First-principles data

Pb$_2$HgSnSe$_4$ (P2/m, No. 10) by rVV10 -> volume 28.7 Å³ per atom
W3Si2Ge4 (C2) by DFT (LDA) (remark: doubtful: it includes the strain energy of another functional's geometry) -> energy of mixing from WSi2 and WGe2 in the P6222 structure 23.06 meV/atom
Pd$_2$In$_3$ (P$\bar{3}$m1, No. 164), +2.4% strain applied along the [0001] axis by optB88-vdW -> density of states within about 0.2 eV of the Fermi level 0.325 states/eV per atom, uniaxial stress, positive in tension 2.334 GPa
Y$_2$RuMg (P4/mmm, No. 123) by OFR2 -> computed band gap 0.00 eV
Pt$_4$Pd (R$\bar{3}$m, No. 166) by r²SCAN+D3(BJ)-ATM -> formation energy -0.02 eV per atom
CaAuAs (P-6m2), +1.5% uniaxial strain along [1-100] by optPBE-vdW -> lowest optical phonon at the zone centre (negative if imaginary) -26.37 cm⁻¹
α-ZnP2 (P43212), +3% biaxial strain in the (001) plane, other dimensions held by DFT (r2SCAN) (remark: without LO-TO splitting) -> highest zone-center phonon frequency 458 cm⁻¹
NbCoPdSi2 (I-4m2) by HSE12 (remark: doubtful; without LO-TO splitting) -> highest zone-center phonon frequency 560 cm⁻¹
Cu3YAl2O6 (C2/m) by MACE-MPA-0 (machine-learned potential) -> elastic Debye temperature 505.5 K
BaZrP2O8 (P-3m1) by DFT (r2SCAN) (remark: without LO-TO splitting) -> highest zone-center phonon frequency 1207 cm⁻¹
Al$_3$PAs$_2$ (P3m1, No. 156) by DFT (r2SCAN) -> formation energy -0.66 eV per atom
ordered MgS$_{0.5}$Te$_{0.5}$ (R3m, No. 160) by PET-OMAD-S (machine-learned potential) -> lowest optical phonon at the zone centre (negative if imaginary) 28.48 cm⁻¹
Al$_3$Pb (Pm$\bar{3}$m, No. 221) by r²SCAN+rVV10 -> formation energy 0.37 eV per atom
Sc2Se3 (R-3c) by hybrid DFT (HSE06) -> lowest optical phonon at the zone centre (negative if imaginary) 82.74 cm⁻¹
Y$_6$Co$_4$NiPd (I4/mmm, No. 139), -2.4% strain applied along the [100] axis by HISS -> computed band gap 0.00 eV
Sc$_2$Mn$_2$Ni$_3$Rh (Fmmm, No. 69) by DFT (r2SCAN) -> density of states within about 0.2 eV of the Fermi level 0.406 states/eV per atom, spin polarisation near the Fermi level -24.15 %, largest spin moment on one atom 3.966 μB
Ir$_2$NiGa (P4/mmm, No. 123) by hybrid DFT (HSE06) (remark: without LO-TO splitting) -> highest zone-center phonon frequency 263 cm⁻¹
2H-gallium arsenide, -3% biaxial strain parallel to (11$\bar{2}$0) by TPSSh -> computed smallest direct gap 1.000 eV, energy relative to the unstrained cell 20.76 meV/atom, mean in-plane stress, positive in tension -4.858 GPa [measured: unstrained GaAs (F-43m): band gap 1.42 eV (298 K, direct)]
In5AlP4As2 (P3m1) by r²SCAN50 -> computed smallest direct gap 3.682 eV
Pb$_3$Si$_2$Ge (Cm, No. 8) by DFT (r2SCAN) -> lattice constant a 7.669 Å, lattice constant b 13.14 Å, lattice constant c 4.402 Å, density 6.861 g/cm³, mean distance to the nearest neighbour 2.556 Å, mean distance from Pb to its 4 nearest neighbours 2.804 Å
Mn$_2$CoPt$_9$ (P$\bar{3}$m1, No. 164) by PET-OMat-S (machine-learned potential) (remark: not the ground state) -> elastic constant C44 63.05 GPa, Poisson's ratio (Hill average) 0.342, longitudinal speed of sound in a polycrystal 4.140 km/s, transverse speed of sound in a polycrystal 2.031 km/s, elastic Debye temperature 275.5 K
Ga$_2$AlP$_3$ (I$\bar{4}$m2, No. 119) by rSCAN -> computed band gap 1.93 eV
ScPdNiIn (F$\bar{4}$3m, No. 216) by hybrid DFT (HSE06) -> elastic constant C44 66.24 GPa, Poisson's ratio (Hill average) 0.334, longitudinal speed of sound in a polycrystal 4.807 km/s, transverse speed of sound in a polycrystal 2.401 km/s, elastic Debye temperature 315.4 K
ZnN$_2$F$_2$ (C2/m, No. 12), at p = 0.5 GPa by SevenNet-l3i5+D3(BJ) (machine-learned potential) -> volume 14.9 Å³ per atom